Calculated properties

r2SCAN+rVV10 run on 5L-WSe2 in the AbA BcB AbA BaB AcA configuration, sites lettered from the bottom, anions in capitals (remark: not checked against measurements) finished: ⟨φ⟩_5 − ⟨φ⟩_4 (layer averages of the electrostatic potential at the atoms, numbered from the lowest layer) = -53.8 mV, transferred electron density Δn from layer 4 (lower) to layer 5 (upper) = 1.49 ×10¹² cm⁻²
r2SCAN+rVV10 run on 5-layer stack of BN in Ab Bc Cb Bc Ab stacking, sites lettered from the bottom, anions in capitals (remark: not checked against measurements) finished: ⟨φ⟩_5 − ⟨φ⟩_4 (layer averages of the electrostatic potential at the atoms, numbered from the lowest layer) = -142.5 mV, transferred electron density Δn from layer 4 (lower) to layer 5 (upper) = 3.29 ×10¹² cm⁻²